{"formula": "Li2Ta2SeTe3", "sg": "#156", "xc": "r2SCAN", "remark": "doubtful", "electron effective mass [m_0]": 0.46}
{"formula": "CdI2-type SnSe2", "case": "+1.5% (10-10) biaxial strain, out-of-plane dimension fixed", "xc": "MS-PBEl", "electron effective mass [m_0]": 0.41, "observed": "SnSe2 (P-3m1): electron mass 0.4 m_e (single crystal, effective mass, n-type, uncertainty 0.2)"}
{"formula": "CdMnSe2", "sg": "Cm", "case": "-1.6% biaxial strain in the (001) plane", "xc": "PBEsol", "electron effective mass [m_0]": 0.16}
{"formula": "C4H8N2O2Se", "sg": "#2", "case": "(010) in-plane biaxial strain of +1%", "xc": "r2SCAN+D3(BJ)", "remark": "doubtful", "electron effective mass [m_0]": 3.68}
{"formula": "CH3N3O2S", "sg": "#2", "case": "uniaxial [001] strain of +1%", "xc": "r2SCAN+D3(BJ)", "electron effective mass [m_0]": 4.65}
{"formula": "CsKLaBiSe4", "sg": "#10", "xc": "r2SCAN", "remark": "doubtful", "electron effective mass [m_0]": 0.39}
{"formula": "Sr4SbAsBr2", "sg": "P21/m", "xc": "AM05", "electron effective mass [m_0]": 0.23}
{"formula": "β-Ga2Se3", "sg": "Cc", "case": "+2% uniaxial strain along [001], other dimensions held", "xc": "PBEsol", "electron effective mass [m_0]": 0.13}
{"formula": "Pb2H2Cl4", "sg": "#14", "xc": "LAK", "electron effective mass [m_0]": 0.76}
{"formula": "Ba3ZnAs2O", "sg": "#123", "xc": "r2SCAN", "electron effective mass [m_0]": 0.49}
{"formula": "C8H7ClO2Ru", "sg": "#2", "case": "at p = 2 GPa", "xc": "r2SCAN+D3(BJ)", "remark": "doubtful", "electron effective mass [m_0]": 3.39}
{"formula": "Al2Ti2O7", "sg": "C2/c", "case": "+0.75% uniaxial strain along [001]", "xc": "r2SCAN", "electron effective mass [m_0]": 2.59}
{"formula": "ZnAs2Te", "sg": "#160", "case": "(0001) in-plane biaxial strain of +1%", "xc": "v2-sregTM", "remark": "doubtful", "electron effective mass [m_0]": 0.17}
{"formula": "ZnTa2O6", "sg": "#5", "case": "(001) in-plane biaxial strain of +2.4%", "xc": "PBEsol", "electron effective mass [m_0]": 1.12}
{"formula": "Y2ScInN4", "sg": "#47", "case": "at the lattice parameters of Y2ScGaN4", "xc": "EV93", "electron effective mass [m_0]": 0.27}
{"formula": "BaZnO2", "sg": "#152", "case": "(10-10) in-plane biaxial strain of -1.6%", "xc": "mBJ", "electron effective mass [m_0]": 0.46}